* ZrO2 (polar orthorhombic, No. 29) doped with Y and V on 3.12% and 3.12% of the cation sites respectively, relaxed lattice parameters and positions (zero stress), one Zr30YVO64 SQS, no configurational averaging: HSE06 on r2SCAN+rVV10 geometries (remark: not checked against measurements) theoretical bandgap (counting any defect levels) 3.2 eV
* tetragonal GeO2, Ga_Ge-Ga_Ge complex, energetically preferred configuration in each charge state: HSE06 (remark: the supercell may bias an open shell's anisotropy; not checked against measurements) minimum principal component of the elastic dipole tensor, charge state -1, Fermi level at the valence band maximum (positive for expansion) 5.4 eV, intermediate principal value of the elastic dipole tensor (positive = expansive) for charge state -1, Fermi level at the VBM 13.3 eV, P1 in the -1 charge state for EF = Ev (elastic dipole principal values ordered P1 ≥ P2 ≥ P3, positive for dilatation of the crystal) 14.5 eV
* amorphous In-Ga-Zn oxide (In:Ga:Zn = 3:2:1), In atom (bonded to 6 O; to 7 O without the defect; 2.64 Å from the defect) at an O vacancy (charge 0; the missing O was bonded to 3 In and 1 Ga; nearest metals Ga at 1.6 Å, In at 2.0 Å, In at 2.6 Å, In at 2.6 Å and In at 3.6 Å): LAK on r2SCAN geometries (remark: such values missed their lab check, which had only other elements; a learned potential made the glass) indium-115 quadrupolar coupling C_Q -268 MHz
* AlRh in Pm-3m, under [111] uniaxial tensile stress: r2SCAN (remark: past the first instability in r2SCAN) [1-10] lateral strain at a longitudinal tensile strain of 17.5% -4.2 %, [1-10] lateral strain at a longitudinal tensile strain of 20% -4.8 %, [1-10] lateral strain at a longitudinal tensile strain of 22.5% -5.3 %, [1-10] lateral strain at a longitudinal tensile strain of 25% -5.8 %, [1-10] lateral strain at a longitudinal tensile strain of 27.5% -6.4 %, [1-10] lateral strain at a longitudinal tensile strain of 30% -6.9 %